Calculations on Cp adsorbed on Hf/N-terminated HfN(100) with rev-vdW-DF2 (remark: this method missed its lab check; the program warned about an electronic state) yield a formation energy with CH4(g) and H2(g) as reference states of 4.03 eV.
With optB88-vdW//rev-vdW-DF2, we obtain for CH3C(CH3)NH2 adsorbed on the Rh (111) facet (remark: the same calculation in rev-vdW-DF2 missed its lab check) a formation energy referenced to gas-phase CH4, NH3 and H2 of 1.03 eV.
With HISS, we obtain for Cl at an interstitial site in amorphous In-Ga-Zn oxide (In:Ga:Zn = 10:1:1 at. ratio) (at a site where it rests at charge -1 as a chloride ion, with Cl bonded to In at 2.59 Å, In at 2.82 Å, In at 2.86 Å, In at 2.91 Å, Fermi level at the conduction band minimum, against ½Cl2) (remark: a learned potential made the glass; not checked against measurements; one site in one model) a formation energy in charge state -1 of -0.34 eV.
Calculations on WBr adsorbed on W(110) with rev-vdW-DF2 (remark: this method missed its lab check; some starts fell apart, so it may be short-lived) yield a formation energy E_f with respect to solid tungsten and gaseous HBr and H2 of -0.73 eV.